CsCl-type ErCd: calculated and measured properties

Lattice constant a: measured: 3.685 Å (CsCl type, 298 K) | calculated: LDA 3.641 Å